First-principles data

Task: estimate the PET-OMAD-S (machine-learned potential) result for Bi at the W position (site 1 of 7) in TaW7N8 (Pm) (1-in-14 replacement).
Answer: substitution energy 0.98 eV

Task: estimate the PET-OMat-S (machine-learned potential) result for Al substituting for Pb in α-PbO (P4/nmm) (1 in 16) (remark: doubtful: it includes the strain energy of another functional's geometry).
Answer: substitution energy -2.36 eV

Q: What does SevenNet-l3i5 (machine-learned potential) give for S at the N position (next to 2 Nb and 4 Ti) in Ti4NbN5 (C2/m) (1-in-15 replacement)?
A: The substitution energy is 1.82 eV.

Task: estimate the PBEsol result for C substituting for N (next to 3 Si) in Ge3Si3N8 (R3) (1 in 16).
Answer: substitution energy 3.03 eV

Task: estimate the MACE-MPA-0 (machine-learned potential) result for Sb at the Te position in B3 BeTe (1-in-16 replacement).
Answer: substitution energy 1.63 eV

Q: What does PBE give for In substituting for Hf in HfTe2 (Fd-3m) (1 in 16) (remark: doubtful: it includes the strain energy of another functional's geometry)?
A: The substitution energy is 2.23 eV.

Task: estimate the PBEsol result for Ga at the Co position in CoNi2Al3 (P-3m1) (1-in-6 replacement).
Answer: substitution energy 1.36 eV

Q: What does PBEsol give for Zn at the Pd position (site 1 of 3) in Pt2Pd4Si3 (Amm2) (1-in-16 replacement)?
A: The substitution energy is 1.18 eV.

Q: What does PET-OMat-S (machine-learned potential) give for As substituting for Si (site 2 of 2) in Ba2AgSi3 (Fddd) (1 in 12)?
A: The substitution energy is -0.55 eV.

Q: What does PET-OMat-S (machine-learned potential) give for Cd at the Ga position (site 1 of 2) in In2GaN3 (P3m1) (1-in-6 replacement)?
A: The substitution energy is 2.02 eV.

Q: What does LDA give for Cl at the O position in K2TaSbO6 (Fm-3m) (1-in-24 replacement) (remark: doubtful: it includes the strain energy of another functional's geometry)?
A: The substitution energy is 4.61 eV.

Q: What does TPSS give for Pb at the Bi position in Bi2Sb2SeTe5 (P-1) (1-in-6 replacement) (remark: doubtful: it includes the strain energy of another functional's geometry)?
A: The substitution energy is 0.18 eV.

Task: estimate the r2SCAN result for Ti at the W position (site 2 of 2) in NbW2Mo2C5 (P3m1) (1-in-8 replacement).
Answer: substitution energy 0.35 eV

Q: What does SevenNet-l3i5+D3(BJ) (machine-learned potential) give for Cl at the Se position in MoSeTe (P63mc) (+1% biaxial strain in the (0001) plane, 1/8 doping)?
A: The substitution energy is 0.24 eV.

Q: What does PBE give for Sc at the Zr position in HfZrTiN3 (P3m1) (1-in-4 replacement)?
A: The substitution energy is -0.61 eV.

Q: What does PBEsol give for S substituting for N in Si2N2O (Cmc21) (1 in 12)?
A: The substitution energy is 4.86 eV.

Q: What does r²SCAN+rVV10 give for Hf substituting for Bi in Ge2BiSbTe5 (R3m) (1 in 4)?
A: The substitution energy is -1.20 eV.

Q: What does SevenNet-0+D3(BJ) (machine-learned potential) give for vanadium at the W position (site 2 of 3) in ordered W0.5Mo0.5Si2 (P2) (1-in-6 replacement)?
A: The substitution energy is -0.32 eV.

Q: What does SevenNet-l3i5 (machine-learned potential) give for P substituting for N (next to 2 Nb and 4 Ti) in Ti2Nb2CN3 (I4/mmm) (1 in 12)?
A: The substitution energy is 2.03 eV.

Q: What does LDA give for Pt at the Ni position in NiRu3Al4 (Im-3m) (1-in-4 replacement) (remark: doubtful: it includes the strain energy of another functional's geometry)?
A: The substitution energy is -0.97 eV.

Task: estimate the PBE result for Ga at the Ge position in ordered Ge0.2Si0.8 (C2/m) (1-in-6 replacement) (remark: doubtful: it includes the strain energy of another functional's geometry).
Answer: substitution energy 0.45 eV

Q: What does rev-vdW-DF2 give for Bi at the W position (next to 6 S) in WSSe (P-6m2) (1-in-8 replacement)?
A: The substitution energy is 5.23 eV.

Task: estimate the PET-MAD-S 1.6 (machine-learned potential) result for Ga at the Ge position (next to 4 Ge) in ordered Ge0.75Si0.25 (P-4m2) (1-in-24 replacement).
Answer: substitution energy -0.22 eV

Q: What does PET-OMat-S (machine-learned potential) give for As at the S position (site 1 of 3) in SnGeS3Se (P1) (1-in-18 replacement)?
A: The substitution energy is 1.35 eV.